Simulation summary

AuSnO4 (#65) by DFT (r2SCAN) → mass per unit volume 8.76 g/cm³, energy relative to the most stable decomposition products 198 meV atom⁻¹, cohesive energy 3.81 eV atom⁻¹, density of states at the Fermi energy 0.20 per eV per atom